compound	system	theory	remark	result
1.56 at.% Be-substituted Ge (Fd-3m, impurity density 6.8×10²⁰ cm⁻³)	periodic dopants in charge state q = 0, undoped lattice parameters from r2SCAN, w/o SOC, CB edge taken as E_c(L)	LAK on r2SCAN geometries	not checked against measurements	v_doped/v_undoped (band velocity at the Fermi surface, supercell folding corrected) 0.99; unfolded spectral weight at the Fermi level 92 %; Be character of the band at the Fermi surface 2.8 %; percentage contribution of the replaced atom to the undoped band at the Fermi level 1.6 %
alpha-aluminum oxide	platinum interstitial, charge +1, spin 1/2, about C1 symmetry, nucleus: O with 4 Al at 1.86 to 1.99 Å, 2.48 Å from the atom with the most spin	HSE06 hybrid DFT	-	principal component of A(¹⁷O) with the smallest absolute value 7.20 MHz; intermediate-magnitude principal value of the ¹⁷O hyperfine tensor 7.46 MHz; largest-magnitude principal value of the ¹⁷O hyperfine tensor 10.1 MHz; core-polarization contribution to the ¹⁷O isotropic hyperfine coupling constant -1.05 MHz